Mn3As in Pm-3n was studied in r2SCAN, where its energy of formation equals -0.10 eV/atom.
chalcopyrite magnesium germanium diphosphide was studied in r2SCANh, where its energy of formation equals -0.41 eV/atom.
orthorhombic HfIr$_{2}$ in Pnma was studied in r2SCAN, where its energy of formation equals -0.85 eV/atom.
Within PBE, monoclinic BLu$_{3}$O$_{6}$ in C2/m is found to have an energy of formation of -3.18 eV/atom.